Calculated properties

Formula; Case; Method; Remark; Result
H-transfer step from adsorbed SiH3 to the Ru(10-11) surface, SiH3* → SiH2* + H*; -; rev-vdW-DF2; this method missed its lab check; energy barrier for the surface reaction from the adsorbed initial state 0.05 eV
MoO2Br on O-precovered Mo(110) (10.7 O/nm²); 1.12 nm² cell; r²SCAN+rVV10//rev-vdW-DF2; "the same calculation in rev-vdW-DF2 missed its lab check on clean surfaces; the layer rearranges into a higher form than its reference, and a lower one may exist; the layer has a lower arrangement that the search missed"; adsorption energy (negative values indicate binding) -4.30 eV
bare, unpassivated (001) surface of the monoclinic polymorph of HfO2; "O atom (bonded to H and C, and to 2 Hf of the surface; donating an H bond to O) of intact adsorbed MeOH, coverage 0.95 per nm²"; r²SCAN ΔSCF on r²SCAN+rVV10 geometries; "its lab check passed, but had no case like this; the surface is metastable, as it has a lower form; at best metastable, as a reacted form is lower"; "O 1s XPS binding energy referred to the vacuum level of the surface before adsorption and calibrated to a single measured peak 539.39 eV; O 1s CLS relative to the substrate component 3.35 eV; initial-state component of the O 1s binding energy shift with respect to the substrate line 2.16 eV; O 1s XPS shift due to final-state effects, measured from the substrate's own peak 1.19 eV"
low-density a-InGaZnO4 (ρ = 5.53 g/cm³); O atom (bonded to 1 In, 1 Ga and 2 Zn at 1.84 to 2.18 Å), defect-free, quenched sample 6; HSE06 on r²SCAN geometries; "such values missed their lab check; a learned potential made the glass"; ¹⁷O quadrupole coupling constant (C_Q) -3.32 MHz